First-principles data

hcp Pb (P63/mmc, #194) was studied in RPBE + Boltzmann transport (remark: the phonons aren't converged; the lattice has imaginary phonons at 295 K in one or more functionals; the mean free path is too short for Boltzmann transport to be reliable), where its a-axis phonon-limited resistivity at 373 K equals 31.9 μΩ-cm, its ρc(373 K), phonon-limited equals 28.1 μΩ-cm and its directionally averaged electron-phonon resistivity at 373 K equals 30.5 μΩ-cm.
Within PBEsol + Boltzmann transport, MoNi3 (Pmmn, #59) (with b the longer of the a and b axes) (remark: the same calculation in r2SCAN missed its lab check) is found to have an a-axis phonon-limited resistivity at 373 K of 57.8 μΩ-cm, a b-axis phonon-limited resistivity at 373 K of 12.5 μΩ-cm, a ρc(373 K), phonon-limited of 78.3 μΩ-cm and a directionally averaged electron-phonon resistivity at 373 K of 27.3 μΩ-cm.
Within RPBE + Boltzmann transport, delta-Ni5Ga3 (with b the longer of the a and b axes) (remark: the same calculation in r2SCAN missed its lab check) is found to have an a-axis phonon-limited resistivity at 373 K of 18.3 μΩ-cm, a b-axis phonon-limited resistivity at 373 K of 25.1 μΩ-cm, a ρc(373 K), phonon-limited of 20.4 μΩ-cm and a directionally averaged electron-phonon resistivity at 373 K of 20.9 μΩ-cm.
Within PBEsol + Boltzmann transport, Au2InGa2 (P63/mmc, #194) (remark: the same calculation in r2SCAN missed its lab check) is found to have an a-axis phonon-limited resistivity at 373 K of 12.9 μΩ-cm, a ρc(373 K), phonon-limited of 28.1 μΩ-cm and a directionally averaged electron-phonon resistivity at 373 K of 15.7 μΩ-cm.
Within r2SCAN + Boltzmann transport, MgAl2 (I41/amd, #141) (remark: this method missed its lab check) is found to have an a-axis phonon-limited resistivity at 373 K of 7.01 μΩ-cm, a ρc(373 K), phonon-limited of 8.37 μΩ-cm and a directionally averaged electron-phonon resistivity at 373 K of 7.41 μΩ-cm.
Within PBEsol + Boltzmann transport, filled Re3B-type V3PN (remark: the same calculation in r2SCAN missed its lab check; the phonons aren't converged; the mean free path is too short for Boltzmann transport to be reliable) is found to have an a-axis phonon-limited resistivity at 373 K of 98.3 μΩ-cm, a b-axis phonon-limited resistivity at 373 K of 144 μΩ-cm, a ρc(373 K), phonon-limited of 70.4 μΩ-cm and a directionally averaged electron-phonon resistivity at 373 K of 95.8 μΩ-cm.
CaNi2Ge2 (I4/mmm, #139) was studied in r2SCAN + Boltzmann transport (remark: this method missed its lab check), where its a-axis phonon-limited resistivity at 373 K equals 24.8 μΩ-cm, its ρc(373 K), phonon-limited equals 21.0 μΩ-cm and its directionally averaged electron-phonon resistivity at 373 K equals 23.4 μΩ-cm.
Within PBEsol + Boltzmann transport, CaAg2Ge2 (I4/mmm, #139) (remark: the same calculation in r2SCAN missed its lab check) is found to have an a-axis phonon-limited resistivity at 373 K of 17.0 μΩ-cm, a ρc(373 K), phonon-limited of 9.67 μΩ-cm and a directionally averaged electron-phonon resistivity at 373 K of 13.6 μΩ-cm.
Within RPBE + Boltzmann transport, NbPd2 (Immm) (remark: the same calculation in r2SCAN missed its lab check) is found to have an a-axis phonon-limited resistivity at 373 K of 14.4 μΩ-cm, a b-axis phonon-limited resistivity at 373 K of 15.1 μΩ-cm, a ρc(373 K), phonon-limited of 29.1 μΩ-cm and a directionally averaged electron-phonon resistivity at 373 K of 17.6 μΩ-cm.
CrB-type ScSi was studied in PBEsol + Boltzmann transport (remark: the same calculation in r2SCAN missed its lab check), where its a-axis phonon-limited resistivity at 373 K equals 58.4 μΩ-cm, its b-axis phonon-limited resistivity at 373 K equals 37.4 μΩ-cm, its ρc(373 K), phonon-limited equals 11.1 μΩ-cm and its directionally averaged electron-phonon resistivity at 373 K equals 22.5 μΩ-cm.
Nb2B3 (Cmcm, #63) was studied in RPBE + Boltzmann transport (remark: the same calculation in r2SCAN missed its lab check), where its a-axis phonon-limited resistivity at 373 K equals 17.0 μΩ-cm, its b-axis phonon-limited resistivity at 373 K equals 23.0 μΩ-cm, its ρc(373 K), phonon-limited equals 12.5 μΩ-cm and its directionally averaged electron-phonon resistivity at 373 K equals 16.4 μΩ-cm.
Within PBEsol + Boltzmann transport, hexagonal Ti5Si3 (remark: the same calculation in r2SCAN missed its lab check) is found to have an a-axis phonon-limited resistivity at 373 K of 78.2 μΩ-cm, a ρc(373 K), phonon-limited of 38.2 μΩ-cm and a directionally averaged electron-phonon resistivity at 373 K of 58.0 μΩ-cm.
Within PBEsol + Boltzmann transport, D023 Al3Zr (I4/mmm, #139) (Strukturbericht D0_23) (remark: the same calculation in r2SCAN missed its lab check) is found to have an a-axis phonon-limited resistivity at 373 K of 10.7 μΩ-cm, a ρc(373 K), phonon-limited of 21.9 μΩ-cm and a directionally averaged electron-phonon resistivity at 373 K of 12.9 μΩ-cm.
CaCu5-type SrCu5 was studied in PBEsol + Boltzmann transport (remark: the same calculation in r2SCAN missed its lab check), where its a-axis phonon-limited resistivity at 373 K equals 16.8 μΩ-cm, its ρc(373 K), phonon-limited equals 9.22 μΩ-cm and its directionally averaged electron-phonon resistivity at 373 K equals 13.2 μΩ-cm.
Within PBEsol + Boltzmann transport, ZrNi2Al5 (I4/mmm, #139) (remark: the same calculation in r2SCAN missed its lab check) is found to have an a-axis phonon-limited resistivity at 373 K of 14.5 μΩ-cm, a ρc(373 K), phonon-limited of 33.0 μΩ-cm and a directionally averaged electron-phonon resistivity at 373 K of 17.8 μΩ-cm.
Ru2Si (Pnma, #62) was studied in PBEsol + Boltzmann transport (remark: the same calculation in r2SCAN missed its lab check; the mean free path is too short for Boltzmann transport to be reliable), where its a-axis phonon-limited resistivity at 373 K equals 63.5 μΩ-cm, its b-axis phonon-limited resistivity at 373 K equals 31.5 μΩ-cm, its ρc(373 K), phonon-limited equals 55.9 μΩ-cm and its directionally averaged electron-phonon resistivity at 373 K equals 45.9 μΩ-cm.
Within PBEsol + Boltzmann transport, Pd2Be (I4/mmm) (remark: the same calculation in r2SCAN missed its lab check) is found to have an a-axis phonon-limited resistivity at 373 K of 3.87 μΩ-cm, a ρc(373 K), phonon-limited of 6.76 μΩ-cm and a directionally averaged electron-phonon resistivity at 373 K of 4.52 μΩ-cm.
Within r2SCAN with spin–orbit coupling + Boltzmann transport, YCu2Si2 (I4/mmm, #139) (remark: the same calculation in r2SCAN missed its lab check) is found to have an a-axis phonon-limited resistivity at 373 K of 13.1 μΩ-cm, a ρc(373 K), phonon-limited of 12.8 μΩ-cm and a directionally averaged electron-phonon resistivity at 373 K of 13.0 μΩ-cm.
MnP-type PdSi was studied in PBEsol + Boltzmann transport (remark: the same calculation in r2SCAN missed its lab check), where its a-axis phonon-limited resistivity at 373 K equals 15.4 μΩ-cm, its b-axis phonon-limited resistivity at 373 K equals 20.8 μΩ-cm, its ρc(373 K), phonon-limited equals 19.8 μΩ-cm and its directionally averaged electron-phonon resistivity at 373 K equals 18.3 μΩ-cm.
ZrSi2 (Cmcm, #63) was studied in r2SCAN with spin–orbit coupling + Boltzmann transport (remark: the same calculation in r2SCAN missed its lab check), where its a-axis phonon-limited resistivity at 373 K equals 19.4 μΩ-cm, its b-axis phonon-limited resistivity at 373 K equals 45.4 μΩ-cm, its ρc(373 K), phonon-limited equals 16.2 μΩ-cm and its directionally averaged electron-phonon resistivity at 373 K equals 22.1 μΩ-cm.
tetragonal WSi2 (I4/mmm) was studied in r2SCAN + Boltzmann transport (remark: this method missed its lab check), where its a-axis phonon-limited resistivity at 373 K equals 16.8 μΩ-cm, its ρc(373 K), phonon-limited equals 11.2 μΩ-cm and its directionally averaged electron-phonon resistivity at 373 K equals 14.4 μΩ-cm.
Within r2SCAN + Boltzmann transport, CaRh2Ge2 (I4/mmm) (remark: this method missed its lab check) is found to have an a-axis phonon-limited resistivity at 373 K of 21.6 μΩ-cm, a ρc(373 K), phonon-limited of 11.4 μΩ-cm and a directionally averaged electron-phonon resistivity at 373 K of 16.6 μΩ-cm.
Mg2Cu (Fddd, #70) (cell axes in order of increasing length a, b, c) was studied in RPBE + Boltzmann transport (remark: the same calculation in r2SCAN missed its lab check), where its a-axis phonon-limited resistivity at 373 K equals 6.92 μΩ-cm, its b-axis phonon-limited resistivity at 373 K equals 8.24 μΩ-cm, its ρc(373 K), phonon-limited equals 9.48 μΩ-cm and its directionally averaged electron-phonon resistivity at 373 K equals 8.08 μΩ-cm.
Within RPBE + Boltzmann transport, Ni2B (I4/mcm, #140) (remark: the same calculation in r2SCAN missed its lab check) is found to have an a-axis phonon-limited resistivity at 373 K of 14.5 μΩ-cm, a ρc(373 K), phonon-limited of 9.65 μΩ-cm and a directionally averaged electron-phonon resistivity at 373 K of 12.4 μΩ-cm.
Ti2AlN MAX phase was studied in r2SCAN + Boltzmann transport (remark: this method missed its lab check), where its a-axis phonon-limited resistivity at 373 K equals 21.7 μΩ-cm, its ρc(373 K), phonon-limited equals 32.5 μΩ-cm and its directionally averaged electron-phonon resistivity at 373 K equals 24.4 μΩ-cm.
CaZn5 (P6/mmm, #191) was studied in r2SCAN + Boltzmann transport (remark: this method missed its lab check), where its a-axis phonon-limited resistivity at 373 K equals 18.1 μΩ-cm, its ρc(373 K), phonon-limited equals 11.8 μΩ-cm and its directionally averaged electron-phonon resistivity at 373 K equals 15.4 μΩ-cm.
Within r2SCAN + Boltzmann transport, Re3N (P-6m2, #187) (remark: this method missed its lab check) is found to have an a-axis phonon-limited resistivity at 373 K of 22.1 μΩ-cm, a ρc(373 K), phonon-limited of 14.3 μΩ-cm and a directionally averaged electron-phonon resistivity at 373 K of 18.7 μΩ-cm.
MgPd5P (P4/mmm, #123) was studied in RPBE + Boltzmann transport (remark: the same calculation in r2SCAN missed its lab check), where its a-axis phonon-limited resistivity at 373 K equals 18.1 μΩ-cm, its ρc(373 K), phonon-limited equals 12.7 μΩ-cm and its directionally averaged electron-phonon resistivity at 373 K equals 15.8 μΩ-cm.
Pd5AgP (P4/mmm, #123) was studied in r2SCAN + Boltzmann transport (remark: this method missed its lab check), where its a-axis phonon-limited resistivity at 373 K equals 11.4 μΩ-cm, its ρc(373 K), phonon-limited equals 13.7 μΩ-cm and its directionally averaged electron-phonon resistivity at 373 K equals 12.1 μΩ-cm.
Within r2SCAN with spin–orbit coupling + Boltzmann transport, ZrAu3 (Pmmn, #59) (with b the longer of the a and b axes) (remark: the same calculation in r2SCAN missed its lab check) is found to have an a-axis phonon-limited resistivity at 373 K of 50.5 μΩ-cm, a b-axis phonon-limited resistivity at 373 K of 32.3 μΩ-cm, a ρc(373 K), phonon-limited of 63.0 μΩ-cm and a directionally averaged electron-phonon resistivity at 373 K of 45.0 μΩ-cm.
hexagonal RhB was studied in PBEsol + Boltzmann transport (remark: the same calculation in r2SCAN missed its lab check), where its a-axis phonon-limited resistivity at 373 K equals 11.5 μΩ-cm, its ρc(373 K), phonon-limited equals 7.31 μΩ-cm and its directionally averaged electron-phonon resistivity at 373 K equals 9.67 μΩ-cm.
Within RPBE + Boltzmann transport, Au2Be (I4/mmm) (remark: the same calculation in r2SCAN missed its lab check) is found to have an a-axis phonon-limited resistivity at 373 K of 11.8 μΩ-cm, a ρc(373 K), phonon-limited of 11.6 μΩ-cm and a directionally averaged electron-phonon resistivity at 373 K of 11.7 μΩ-cm.